| crystal | case | method | net spin moment of the cell [μB] | largest spin moment on one atom [μB] |
|---|---|---|---|---|
| kyanite (Al2SiO5) | substitutional Au impurity at the Al site (AuAl) (site 4 of 4), 1 out of 8 | DFT (r2SCAN) | 2 | 0.969 |